Calculated properties

Formula; Space group; System; Theory; Remark; Defect formation energy [eV]
MoTaW6; Cmmm; neutral vacant W site (VW) (site 2 of 3), 32-atom cell, from the pure elements; HSE; doubtful: it includes the strain energy of another functional's geometry; 4.21
C2CsCu; P4_2/mmc; neutral vacant C site (VC), 32-atom cell, from the pure elements; r²SCAN; -; 3.91